- bilayer of α-In2Se3 (fourfold side down) on α-In2Se3 (fourfold side up) in AcBbA AbBcA stacking, in-plane lattice strained -1% along both axes, site letters run upward, cations lowercase and anions uppercase: HSE06-D3(BJ) on r2SCAN+rVV10 geometries (remark: not checked against measurements; a layer's own planes slip at some shifts, so it may keep its form only by symmetry; sensitive to the layer spacing, which this method didn't relax) ΔE relative to AcBbA BcCaB stacking 137.93 meV per unit cell